Formula, Case, Functional, Remark, Result
"NH2/NH-terminated β-Si3N4(0001) (6.0 NH2/nm², 6.0 NH/nm²)", "etch step (*N)2GeF2 + HCl(g) → (*N)GeClF2 + *NH (HCl breaking the Ge-N back bond; once the site has reacted with 1 HF; Ge in place of the reacting Si atom; the site also has a dative bond to *NH2), 1.50 nm² cell", r²SCAN+rVV10, "not checked against measurements; a lower adsorbed state, with the proton already passed, may exist; a proton is already shared or passed in the adsorbed state", adsorption energy before reaction (negative if bound) -0.62 eV
the gas-phase dissociative ionization e⁻ + AsO(OH) → AsO⁺ + OH + 2 e⁻, -, r²SCAN-D4//ωB97X-D3(BJ), not checked against measurements, thermochemical threshold energy at 0 K 12.41 eV